Simulation summary

LAK predicts that tetragonal Rh3IrAl4 (No. 123) (at p = 5 GPa) has an electronic DOS in a window of about ±0.2 eV centered on the Fermi energy of 0.240 states/eV per atom.